Mg3HgS3Se (space group Amm2) | PBEsol (remark: without LO-TO splitting) | highest-frequency Γ mode without LO–TO splitting 338 1/cm
A15 Nb₃Sn | r2SCAN (remark: doubtful: the cells may differ in a second way, such as a distortion that only some of them made, so their differences needn't come from the stated change) | D(E) averaged from about 0.2 eV below to about 0.2 eV above EF 1.382 states/eV per atom
CoFeMnPt (space group I4̄m2, #119), at the lattice parameters of MnFeCoNi | TM | D(E) averaged from about 0.2 eV below to about 0.2 eV above EF 0.958 states/eV per atom | mean magnitude of the group velocity on the Fermi surface 3.235 10⁵ m/s | spin polarisation in the vicinity of the Fermi level 29.78 % | maximum local spin moment 1.947 μ_B
CeAg3As2 (space group P-3m1) | PBEsol | D_calc 8.697 g/cm³ | mean distance to the closest neighbouring atom 2.726 Å | unit cell dimension a 4.395 Å | cell parameter along the c axis 7.003 Å | mean As-site bond distance (CN = 10) 2.954 Å
Al₃Ga₅SSe₇ (space group P3m1, #156), +3% shear deformation between [112̄0] and [0001] | optB88-vdW | calculated energy band gap 0.85 eV
In₄SSeTe₂ (space group R3m, #160) | rVV10 | Voigt–Reuss–Hill shear modulus 13.27 GPa | VRH Young's modulus 34.30 GPa | elastic stiffness c11 54.99 GPa | elastic stiffness c12 19.31 GPa | elastic stiffness c13 17.19 GPa | elastic stiffness c33 36.04 GPa
CsFeMnO₆ (space group P312, #149) | PBEsol+DMFT | calculated energy band gap 0.00 eV
Ca₂I₆Mn (space group P3̄1m, #162), under 0.5 GPa | rev-vdW-DF2 | maximum local spin moment 4.339 μ_B | magneto-crystalline anisotropy energy per atom (positive values indicate an easy axis) -0.008 meV/atom | magnetocrystalline anisotropy energy density (positive for an easy axis) -0.035 MJ/m³ | orbital moment m_orb of the most strongly magnetic element 0.028 μ_B